We ran SevenNet-l3i5 (machine-learned potential) on a 2D sheet of OPb4S3 (remark: doubtful: the cell and its end members may not have kept one structure) and found that its ΔE_mix vs. isostructural 2D PbO and 2D PbS is 102.1 meV/atom.